1. the reaction Ru(CH2CHCHCH2)(PhEt)* → Ru(cyclo[C(CH2CH2)CHCHCHCHCH])(CH2CHCHCH2)* + H* on Ru(10-15) precovered with 11.8 H per nm², 1.69 nm² cell, PhEt: ethylbenzene: harmonic transition-state theory on rev-vdW-DF2 (remark: this method missed its lab check on clean surfaces' barriers; an adsorbate's ring lies on the surface, and has nearly left its metal; may be too fast, as any rise to the separated fragments isn't counted) decadic logarithm of the forward rate coefficient in s⁻¹ at 200 °C 1.0, decadic logarithm of the forward rate coefficient in s⁻¹ at 300 °C 2.9, decadic logarithm of the forward rate coefficient in s⁻¹ at 400 °C 4.2
2. tetragonal P42/nmc HfO$_{2}$ co-doped with Y on 3.12% of cation sites and F on 1.56% of anion sites, stress-free, one quasi-random Hf31YO63F cell: PBEsol (remark: the same calculation in r2SCAN+rVV10 missed its lab check; linear only in small fields; functionals disagree widely) tr(ε^S)/3 (static, relative) 135.7, lowest principal clamped static permittivity ε^S 18.6, intermediate principal static κ at fixed strain 124.2, greatest principal value of the static relative permittivity tensor at zero strain change 264.4
3. aqueous cleavage of the Si-Si bond of SiF3-SiH2CH3 (a cluster model of carbon-doped silicon) by F⁻, 3 further explicit waters, etchant at 1 mol/L, associative path: DLPNO-CCSD(T)/CBS//B3LYP-D4 plus ωB97M-V/SMD solvation (remark: this method missed its lab check; no saddle was found, so a constrained structure stands in for it) activation free energy from the separated reactants to the first transition state (Si–F bond formation) at 25 °C 33.0 kJ/mol
4. solid Ce(C13H28N3)3 (C13H28N3 has SMILES CC(C)N=C([N-]C(C)C)N(C(C)C)C(C)C), molecular crystal, space group P21/c, 4 formula units per primitive cell: rev-vdW-DF2 (remark: this method missed its lab check on differences between like compounds; this functional's sublimation energies depend on the pseudopotentials) energy of sublimation in the static-lattice approximation 184.4 kJ/mol, enthalpy of sublimation at 298 K, estimated as the static sublimation energy minus 2RT 179.4 kJ/mol, cohesive energy of the crystal relative to unrelaxed molecules 195.2 kJ/mol, intramolecular energy change on going from the crystal conformation to the relaxed gas-phase conformation -10.8 kJ/mol
5. hydroxylated wurtzite ZnO(0001) surface with 5.6 OH per nm² in bridge sites, Br atom (in Br3Sn; bonded to Sn) of the adsorbed product of the step O-H* + SnBr4 → O-SnBr3* + HBr, coverage 0.92 per nm²: r2SCAN+rVV10 (remark: the slab has an unscreened polarization field; the product may have lower forms) internuclear distance of the bromine-tin bond 2.46 Å, vertical distance above the highest heavy atom of the adsorbate-free surface 3.9 Å
6. amorphous InGaZnO4 with 6.9 OH per nm², band of the symmetric Si-O stretch of O bonded to Ga and Si (mixed with the Ga-O stretch of O bonded to Ga and Si; one mode per cell) at the reacting site after the step O-H* + O-Si(SiCl3)Cl2* → (O)2Si(SiCl3)Cl* + HCl (earlier: Si2Cl6 binds at O-H and loses Cl as HCl; SiCl3 = trichlorosilyl), 1.2 nm² cell: rev-vdW-DF2 (remark: one small patch, and a learned potential made the glass; the product may have lower forms) d$_{avg}$ of the bonds involved in the stretching mode 1.622 Å
7. shorted MIM structure with cobalt-terminated CoAl(001) plates and a (001)-oriented P4mm KNbO$_{3}$ insulator, 16 cation planes thick, ending in NbO2 below and KO above, CsCl-type CoAl strained to fit the film, abrupt single-domain model, polarized toward the top interface, planes counted from the interface that the polarization points away from: r2SCAN+rVV10 (remark: not checked against measurements) DOS at the Fermi level in cation layer 1 0.15 per eV per cation, DOS at the Fermi level in cation layer 2 0.0033 per eV per cation, DOS at the Fermi level in cation layer 3 0.014 per eV per cation, DOS at the Fermi level in cation layer 4 0.00027 per eV per cation, DOS at the Fermi level in cation layer 5 0.0016 per eV per cation, DOS at the Fermi level in cation layer 6 2.6e-05 per eV per cation
8. one adsorbed Ag atom on the bare (110) surface of RuO$_{2}$, unreacted with the surface: RPBE (remark: the same calculation in r2SCAN+rVV10 missed its lab check; the slab's magnetism may be an artefact) adatom adsorption energy vs. free atom, sign chosen so that positive means bound 1.00 eV
9. bare Al(111), C atom (in C2H5; bonded to 2 H and C, and to Al of the surface) of reacted GaEt3 (split into C4H10Ga (on Al) and C2H5 (on Al)), coverage 0.91 per nm²: PBEsol ΔSCF on r2SCAN+rVV10 geometries (remark: not checked against measurements; other products may be lower) core-level C 1s binding-energy shift (relative to C bonded to 2 H, C and Ga in gaseous GaEt3, after adding the adsorbate-free surface's work function) -2.19 eV
10. amorphous In-Ga-Zn oxide (In:Ga:Zn = 2:1:3), O atom (bonded to 3 In and 1 Zn; 4.00 Å from the defect) at interstitial H (charge +1; as a hydroxyl; nearest metals In at 2.5 Å, In at 2.6 Å, Ga at 2.6 Å, Zn at 2.7 Å and In at 2.7 Å): r²SCAN (remark: not checked against measurements; a learned potential made the glass; without the cell's charged background, about 0.2 eV higher per unit of positive charge; with the core hole its sign may differ) initial-state chemical shift of the O 1s binding energy from its mean in the defect-free film 0.33 eV, initial-state ΔBE(O 1s) vs. the same atom without the defect 0.19 eV
11. hydroxylated anatase TiO2(001), with 4.7 terminal OH per nm², C atom (in C9H24N3Ti; bonded to 3 H and C; one of 3 alike) of the adsorbed product of the step O-H* + Ti(NEtMe)4 → O-Ti(NEtMe)3* + HNEtMe, coverage 0.78 per nm²: HSE06 ΔSCF on r2SCAN+rVV10 geometries (remark: its lab check passed, but had no case like this; the real surface's full reconstruction is left out; the product may have lower forms) C 1s binding energy (referenced to the vacuum level of the adsorbate-free surface, calibrated to one measured line) 289.82 eV
12. stibnite Sb$_{2}$S$_{3}$ (space group Pnma), F$_{\mathrm{i}}$ center: r2SCAN+rVV10 with HSE06 band edges (remark: a lower state may be missing) ε(-/+) − E$_{v}$ 0.52 eV, E$_{c}$ − ε(-/+) 1.31 eV
13. 4H-SiC, (Be$_{\mathrm{Si}}$ + Be$_{\mathrm{Si}}$) complex, in its lowest form at each charge: HSEsol (remark: not checked against measurements) P$_{min}$ (q = -1, E$_{F}$ at VBM), lowest principal value of the elastic dipole tensor P$_{ij}$ (P > 0 for expansion) -6.1 eV, second-largest principal value of the elastic dipole tensor P$_{ij}$ at q = -1 with the Fermi level at the valence band edge (positive sign for expansion) -2.0 eV, largest elastic dipole eigenvalue at charge -1, Fermi energy at the valence-band maximum (positive if the lattice expands) 5.9 eV
14. Si(111) with one Si-H bond per outermost atom, of which 2.6 per nm² are converted to Si-I, recoil ejection of I from the surface, kick along the outward normal to the I atom, which has 1 I-Si bond to the surface and is outermost, 1.15 nm² cell at 0 K: r2SCAN+rVV10 on r2SCAN geometries (remark: the same calculation in r2SCAN missed its lab check on differences between elements' cohesive energies) energy cost of removing a neutral iodine atom with all atomic positions fixed 3.27 eV
15. oxygen interstitial defect in a-Ga-Zn-O, Ga/Zn = 1/2, at a site where it rests at charge 0 as a peroxide ion, with O bonded to Zn at 1.96 Å, Ga at 1.98 Å, and O bonded to Ga at 1.89 Å, Zn at 2.08 Å, Fermi level at the conduction band minimum, against ½O2: r²SCAN (remark: a learned potential made the glass; not checked against measurements, and a related check on crystals missed; a single hole may be bound too weakly; one site in one model) formation energy of the defect in the -1 charge state -0.80 eV
16. Si$_{2}$H$_{6}$(ads) → SiH$_{3}$SiH$_{2}$(ads) + H(ads) on acetylacetonate-covered Mo(110) (2.3 ligands/nm²), 1.75 nm² cell, acac: acetylacetonate: r2SCAN+rVV10//rev-vdW-DF2 (remark: the same calculation in rev-vdW-DF2 missed its lab check on clean surfaces' barriers; the layer has a lower arrangement that the search missed; further bonds break past the saddle; the top lies below the separated reactants or products) apparent activation energy relative to the gas-phase reactant -2.04 eV